Computed values

1. HfAuZn4 (P6/mmm), neutral Zn-on-Hf antisite, 36-atom cell: r²SCAN N(E) within ~0.4 eV of E$_{F}$ 0.308 states/eV per atom
2. L21 HfCo$_{2}$Al, point defect $\mathrm{V_{Co}}^{0}$, 32-atom cell, from the pure elements: r²SCAN (remark: doubtful) defect formation energy 1.20 eV
3. Ag2 Cl5 Mn1 (P1): HSE03 (remark: doubtful) theoretical widest DOS gap near the Fermi level E$_{F}$ 1.453 eV
4. Al5 As2 P2 Sb1 (Cm), (010) surface, 8.0 Å film: WC E$_{vac}$ − E$_{CBM}$ 4.16 eV
5. ZrVS4 (Pc), (010) surface, 18.1 Å film: r²SCAN highest spin moment of any atom 1.657 Bohr magnetons
6. B4 Co2 Ti1 (Immm), point defect $\mathrm{V_{Co}}^{0}$, 35-atom cell: MS-B86bl N(E) within ~0.4 eV of E$_{F}$ 0.402 states/eV per atom
7. LaPdAuIn (R3m), (11-20) surface, 9.4 Å film: HSE06 theoretical VBM–CBM gap 0.00 eV
8. Mo1 N2 Zr1 (P31m), (10-10) surface, 6.0 Å film: HSE06 (remark: doubtful: it includes the strain energy of another functional's geometry) surface energy 3.18 J/m2